DFT results

[GGA-PBEsol] La2CoIrGe2 (space group P-4m2): net moment = 0.05 μB/atom
[SOGGA] Ti6TaAlC4 (space group P-6m2): density of states within about 0.4 eV of the Fermi level = 0.462 states/eV per atom
[PET-OMAD-S (machine-learned potential)] fluorite-type PtSn2 (space group Fm-3m), +2.4% biaxial strain parallel to (110): energy relative to the unstrained cell = 5.297 meV/atom, mean in-plane stress, positive in tension = 1.886 GPa
[GGA-PBEsol] Y4Hf3ZrAs4 (space group C2/m): density of states within about 0.4 eV of the Fermi level = 0.814 states/eV per atom, shear modulus (Hill average) = 57.81 GPa, Young's modulus (Hill average) = 145.8 GPa, Poisson's ratio (Hill average) = 0.261, longitudinal speed of sound in a polycrystal = 4.618 km/s, transverse speed of sound in a polycrystal = 2.627 km/s
[PBEsol+D3(BJ)] Sn (space group Pm-3n): density of states within about 0.2 eV of the Fermi level = 0.562 states/eV per atom
[LAK] Pt3AuAl8 (space group Pm-3m): density of states within about 0.4 eV of the Fermi level = 0.351 states/eV per atom
[PET-OMAD-S (machine-learned potential)] ordered Ga0.2Al0.8N (space group I4/m): lowest optical phonon at the zone centre (negative if imaginary) = 235.0 cm⁻¹, mean lattice thermal conductivity at 300 K = 25.33 W/(m K), lattice thermal conductivity across the c axis at 300 K = 24.05 W/(m K), lattice thermal conductivity along the c axis at 300 K = 27.88 W/(m K), mean lattice thermal conductivity at 300 K with a single isotope of each element = 25.49 W/(m K)
[PET-OMat-S (machine-learned potential)] Cu3SbS2Te2 (space group Cmm2), cell parameters taken from Cu3VS2Te2: lowest optical phonon at the zone centre (negative if imaginary) = -25.47 cm⁻¹
[PET-OMAD-S (machine-learned potential)] MgCd2C3N6 (space group C2/m): volume = 12.3 Å³/atom
[rVV10] VSnS2Se2 (space group Pm), at 6 GPa: net moment = 0.12 μB/atom
[PBE0] ordered Mg0.5Zn0.5Se (space group P3m1): calculated smallest direct gap = 3.349 eV
[GFN1-xTB (tight binding)] Al5P2SbAs2 (space group C2): bulk modulus = 70 GPa